Calculated properties

RPA+ on r2SCAN's orbitals gives interstitial Cl (Cl_i) diffusion in tetragonal strontium titanium oxide (singly negative) (remark: this method missed its lab check) a migration barrier (in all three dimensions) of 1.68 eV.

DFT-r2SCAN gives interstitial Mo (Mo_i) diffusion in zinc-blende boron nitride (doubly positive) a migration barrier (in all three dimensions) of 1.78 eV.

DFT-HSE06 predicts that F migration by the interstitial mechanism in BeO (P63mc) (wurtzite, charge -1) has a migration barrier (within the (0 0 1) plane) of 0.47 eV.

DFT-HSE06 gives interstitial Hf (Hf_i) diffusion in diamond-cubic carbon (net charge 0) a migration barrier (in all three dimensions) of 3.25 eV.

DFT-HSE06 gives interstitial Sb (Sb_i) diffusion in β-trisilicon tetranitride (singly negative) a migration barrier (along [0 0 1]) of 0.02 eV.

r2SCAN on a learned potential's paths gives Mg migration by the vacancy mechanism in MgO (Fm-3m) (charge: 2, path: the easiest) a migration barrier of 2.19 eV.

DFT-HSE06 predicts that interstitial Au (Au_i) diffusion in diamond-cubic elemental silicon (singly positive) has a migration barrier (in all three dimensions) of 0.11 eV.

RPA+ on HSE06's orbitals gives interstitial F (F_i) diffusion in rutile stannic oxide (singly positive) (remark: this method missed its lab check) a migration barrier (along [1 1 0]) of 1.80 eV.

DFT-HSE06 gives interstitial W (W_i) diffusion in 4H-carborundum (net charge 0) a migration barrier (within the (0 0 1) plane) of 3.17 eV.

DFT-r2SCAN gives migration of the S_Se–Vac_Se pair in zinc-blende ZnSe (net charge 0) a migration barrier (in all three dimensions) of 2.42 eV.

DFT-r2SCAN predicts that interstitial He (He_i) diffusion in rhombohedral lithium metatantalate (net charge 0) has a migration barrier (in all three dimensions) of 1.10 eV.

RPA+ on r2SCAN's orbitals predicts that O migration by the interstitial mechanism in AlAs (zinc-blende, charge 0) (remark: The program warned of excitonic_instability at the lowest form or on the highest hop, so an electronic state may not be the lowest; r2SCAN's gap at that k-point is only 0.37 eV in one structure, and the RPA is unsure at small gaps) has a migration barrier (in all three dimensions) of 1.53 eV.

DFT-r2SCAN predicts that interstitial Ca (Ca_i) diffusion in zinc-blende gallium(III) arsenide (doubly positive) has a migration barrier (in all three dimensions) of 1.49 eV.

HSE06 on a learned potential's paths predicts that Vac_Cu migration in Cu2InGaS4 (I-4, #82) (ion charge: 1, path: the easiest) has a migration barrier of 1.04 eV.

DFT-HSE06 gives interstitial N (N_i) diffusion in hexagonal lanthanum(III) oxide (triply positive) a migration barrier (within the (0 0 1) plane) of 0.49 eV.

DFT-HSE06 gives migration of the S_P–Vac_P pair in zinc-blende indium(III) phosphide (net charge 0) a migration barrier (in all three dimensions) of 2.23 eV and a top of the highest hop in which the guest moves of 1.67 eV.

RPA+ on HSE06's orbitals gives interstitial P (P_i) diffusion in θ-aluminium oxide (net charge +5) (remark: r2SCAN's barrier changed by +0.41 eV from the smaller supercell to the larger, so it may not be converged in the cell's size; In r2SCAN a form with the displaced host atom further from the guest, or the host further rearranged, lies up to 0.6 eV below the lowest compact form; r2SCAN's value in the smaller cell, where this and the later corrections are taken, differs from the larger cell's by 0.35 eV; this method missed its lab check) a migration barrier (along [0 1 0]) of 3.00 eV.

DFT-r2SCAN predicts that Zn migration by the vacancy mechanism in CdTe (F-43m) (zinc-blende, on Cd's site, paired with a vacancy of Cd, charge -2) has a migration barrier (in all three dimensions) of 1.29 eV and a top of the highest hop in which the guest moves of 1.29 eV.

DFT-r2SCAN predicts that interstitial B (B_i) diffusion in tetragonal stannous oxide (singly positive) (remark: r2SCAN's barrier changed by +0.57 eV from the smaller supercell to the larger, so it may not be converged in the cell's size) has a migration barrier (within the (0 0 1) plane) of 1.33 eV and a upper bound on the migration barrier (in all three dimensions) of 3.27 eV.

RPA+ on HSE06's orbitals predicts that interstitial Ar (Ar_i) diffusion in zircon-type hafnium orthosilicate (net charge 0) (remark: In this method r2SCAN's two structures are level within 0.03 eV, so they probably aren't its own minimum and saddle, and its own barrier may be higher; this method missed its lab check) has a migration barrier (along [0 0 1]) of 0.02 eV.

r2SCAN on a learned potential's paths predicts that interstitial Li (Li_i) diffusion in LiTa3O8 (C2/c, #15) (ion charge: 1, path: the easiest) has a migration barrier of 0.49 eV.

r2SCAN+rVV10 on a learned potential's paths predicts that Vac_Mg migration in SrMg2Bi2 (P-3m1, #164) (ion charge: 2, path: the easiest) has a migration barrier of 0.60 eV.

HSE06 on a learned potential's paths gives Vac_Cd migration in monteponite (cadmium(II) oxide) (ion charge: 2, path: the easiest) a migration barrier of 1.08 eV.

r2SCAN on a learned potential's paths predicts that Vac_Cu migration in stannite-type Cu2HgGeS4 (ion charge: 1, path: the easiest) has a migration barrier of 1.06 eV.